{"formula": "BGe2Ir6", "sg": "#189", "xc": "r2SCAN", "net spin moment [μB/atom]": 0.0}
{"formula": "KGaS2", "sg": "I-42d", "xc": "r2SCAN+rVV10", "elastic shear modulus [GPa]": 16, "Young's modulus E [GPa]": 41}
{"formula": "thorium rhodium arsenide (Th2Rh12As7)", "sg": "#147", "xc": "r2SCAN", "bulk modulus [GPa]": 190}
{"formula": "Ge3Sc2SeZr2", "sg": "#63", "xc": "r2SCAN", "formation energy from the elements [eV atom⁻¹]": -1.1}
{"formula": "scandium hafnium copper arsenide (ScHfCu2As3)", "sg": "#160", "xc": "r2SCAN", "calculated band gap [eV]": 0.0}
{"formula": "LiSb3O8", "sg": "P21/c", "xc": "HSE06", "calculated band gap [eV]": 3.0}
{"formula": "KNaO21Si10", "sg": "#13", "xc": "r2SCAN+rVV10", "theoretical density [g/cm^3]": 2.52, "cohesive energy (E_coh) [eV atom⁻¹]": 6.27}
{"formula": "intermetallic NbNiPd2", "sg": "#139", "xc": "r2SCAN", "net spin moment [μB/atom]": 0.0}
{"formula": "Ra2P2S6", "sg": "P21/c", "xc": "r2SCAN+rVV10", "net spin moment [μB/atom]": 0.0}
{"formula": "AlSiCN", "sg": "Pca21", "case": "carriers: holes", "xc": "HSE06", "smallest principal hole effective mass (HSE06) [m₀]": 0.49, "assured DOS mass md* for holes from HSE06 [m₀]": 1.85, "hole Fermi surface complexity factor (HSE06)": 2.6, "assured p-type complexity factor at the HSE06 level": 2.6, "HSE06 minimum direct VB1–VB2 splitting near the VBM [eV]": 0.01}
{"formula": "Ba2H2O4", "sg": "#12", "xc": "DD-r2SCANH with spin-orbit coupling", "DD-r²SCANH Eg(min. direct) − Eg(fundamental) [eV]": 0.10}
{"formula": "scandium hafnium germanide (Sc3Hf2Ge3)", "sg": "#193", "case": "(10-10) facet", "xc": "r2SCAN", "non-dissociative CH4 adsorption energy with the r2SCAN functional [eV]": -0.21}
{"formula": "Pt14CuGe", "sg": "C2/m", "case": "no spin", "xc": "r2SCAN", "formation energy from the elements [eV atom⁻¹]": -0.1}
{"formula": "GeNa2S4Zn", "sg": "#7", "xc": "r2SCAN", "bulk modulus [GPa]": 30}
{"formula": "Pd4S (tetrapalladium sulfide)", "sg": "#139", "xc": "r2SCAN", "theoretical density [g/cm^3]": 9.55, "energy relative to the most stable decomposition products [meV per atom]": 67, "cohesive energy (E_coh) [eV atom⁻¹]": 4.02, "total density of states (TDOS) at EF [per eV per atom]": 0.65, "measured": "Pd4S (P-421c): density = 10.27 g/cm³ (single crystal, 298 K)"}
{"formula": "IrSiTe", "sg": "P21/c", "xc": "r2SCAN+rVV10", "calculated smallest direct band-gap energy Eg,dir [eV]": 1.39}